First-principles data

Task: estimate the HSE06 hybrid DFT result for a slab cut parallel to the (100) plane of ytterbium gold silicide YbAu2Si2 (roughly 11 Å in thickness, outermost Au sites occupied by Pt).
Answer: work function 4.21 eV

Q: What does r2SCAN meta-GGA give for the (110) surface of CuSnSb2 [I-42d] (6.5 Å film)?
A: The work function is 4.91 eV.

Task: estimate the DFT (PBEsol) result for a (001) film of Y3Cu2Zn4 (about 8 Å thick (on the ordered crystal's own axes), with Sc for the outermost Y).
Answer: work function 3.74 eV

Q: What does DFT (PBEsol) give for the (10-10) surface plane of barium yttrium sulfide BaY2S3 [P-3m1, #164] (13.8-Å-thick slab)?
A: The work function is 3.59 eV.

Task: estimate the r2SCAN meta-GGA result for a (101) film of Zr4GaSi (about 8 Å thick (on the ordered crystal's own axes), with Al for the outermost Ga).
Answer: work function 3.51 eV

Task: estimate the DFT (PBEsol) result for the (010) surface of Cu5Sb [C2/m] (7.5 Å film).
Answer: work function 4.49 eV

Task: estimate the HLE17 result for the (10-11) surface plane of HfCu2 intermetallic [P6/mmm, #191] (6.7-Å-thick slab).
Answer: work function 4.32 eV

Task: estimate the DFT (PBEsol) result for the (101) surface plane of niobium molybdenum germanide Nb4MoGe3 [I4/mcm, #140] (11.3-Å-thick slab).
Answer: work function 4.13 eV

Q: What does DFT (PBEsol) give for the (101) surface plane of titanium telluride Ti5Te4 [I4/m, #87] (13.8-Å-thick slab)?
A: The work function is 3.65 eV.

Task: estimate the mBEEF result for the (100) surface plane of yttrium manganese boride YMn2B2 [I4/mmm, #139] (6.9-Å-thick slab) (remark: doubtful).
Answer: work function 3.87 eV

Q: What does r2SCAN meta-GGA give for the (110) surface plane of Y4HfRh5 intermetallic [P4/mmm, #123] (7.0-Å-thick slab)?
A: The work function is 3.70 eV.

Q: What does r2SCAN+D3(BJ) give for a nanosheet of vanadium telluride VTe4 [P4/nbm, #125] (1-layer slab)?
A: The work function is 5.06 eV.